First-principles data

crystal, system, method, remark, N 1s XPS chemical shift vs. N on the O site (q = -1) [eV], initial-state contribution to the N 1s core-level shift relative to substitutional N on the O site in charge state -1 [eV], final-state screening term in ΔE_B(N 1s) relative to N_O(q = -1) [eV]
m-hafnium(IV) oxide, "complex of a N substitutional on O and a Ba substitutional on Hf, charge -1, on the O site with 3 Hf at 2.04 to 2.14 Å, atom: N with 1 O at 1.50 Å, 3 Hf at 2.06 to 2.50 Å and 1 Ba at 2.66 Å, part of the defect", r²SCAN ΔSCF, such values missed their lab check, 2.60, 2.24, 0.36